r2SCAN+rVV10 run on Zn3Sb2 [C2/m], (100) face, top layer Zn, then ZnSb finished: displacement of surface zinc atoms away from the middle of the slab = -0.32 Å
r²SCAN run on Zr6NiAs2 [P-62m], (10-10) face, top layer Zr, then As finished: displacement of surface zirconium atoms away from the middle of the slab = -0.30 Å
r²SCAN run on Sc4Ru3Al [R-3m], (0001) face, top layer half a plane of Al, then Sc finished: displacement of surface aluminum atoms away from the middle of the slab = -0.34 Å
r²SCAN run on TbAl4 [Imma], (001) surface, ending in half a plane of Al over TbAl finished: displacement of surface aluminum atoms away from the middle of the slab = -0.19 Å